According to r2SCAN on r2SCAN+rVV10 geometries, a surface O atom (bonded to 2 Hf, and to Al of the adsorbate; 0.1 Å above the adsorbate-free surface's top heavy atom; O-Hf 1.98 to 2.45 Å, O-adsorbate Al 1.78 Å) beside reacted AlMe3 (split into C2H6Al (on Hf and O) and CH3 (on Hf)) on clean monoclinic HfO₂(001) slab (adsorption density 0.95 nm⁻²) (remark: the surface is metastable, as it has a lower form; other products may be lower) has a net Bader charge of the oxygen atom in the ground state of -1.44 e and a net Bader charge of the core-ionized oxygen atom, core-hole charge included of -0.84 e.
At the r2SCAN on r2SCAN+rVV10 geometries level, a surface O atom (bonded to H and 2 Al, and to Hf of the adsorbate; donating 2 H bonds to O; level with the adsorbate-free surface's top heavy atom; one of 3 alike) beside intact adsorbed Hf(OMe)4 on hydroxyl-terminated α-Al₂O₃(0001) at a bridging OH coverage of 15.3 nm⁻² (adsorption density 0.73 nm⁻²) shows a net Bader charge of the oxygen atom in the ground state of -1.50 e, a net Bader charge of the core-ionized oxygen atom, core-hole charge included of -0.92 e and an initial-state O 1s CLS range over like atoms (max − min) of 0.33 eV.
According to r2SCAN on r2SCAN+rVV10 geometries, a surface O atom (bonded to 2 Ga, and to Ti of the adsorbate; 0.2 Å below the adsorbate-free surface's top heavy atom) beside intact adsorbed Ti(NMe2)4 on bare a-InGaZnO₄ (adsorption density 0.86 nm⁻²) (remark: one small patch, and a learned potential made the glass; at best metastable, as a reacted form is lower) has a net Bader charge of the oxygen atom in the ground state of -1.27 e and a net Bader charge of the core-ionized oxygen atom, core-hole charge included of -0.79 e.
At the r²SCAN level, one O atom captured by the Ni monovacancy in Ni₂Al₃ (No. 164) (O at a site neighboring 4 Al) shows a Bader charge on O of -1.80 e and a Bader atomic volume of oxygen of 14.3 Å3.